Computed values

When ZrVAs (I4/mmm) is calculated with SevenNet-l3i5 (machine-learned potential), the bulk modulus is 161 GPa.
When Hf₆W₃Pd₂Au (Cmmm, no. 65) is calculated with PBEsol, the bulk modulus is 173 GPa.
We ran SevenNet-l3i5 (machine-learned potential) on LaCuAuAg (R3m) and found that its bulk modulus is 75 GPa.
When Hg₃STe₂ (Cmc2₁, no. 36) is calculated with PBEsol, the bulk modulus is 47 GPa.